formula  case  method  remark  mean segregation energy E_seg per antisite atom referenced to a substitutional site in bulk IrAl (negative = favorable) [eV]
Ir replacing Al at an asymmetric grain boundary of CsCl-type IrAl (Σ = 75, boundary planes (3 4̄ 0) and (2 1̄1 10), misorientation angle 52.2°)  lowest arrangement found, 2.98 antisite atoms per nm²  PBEsol  not checked against measurements  -1.74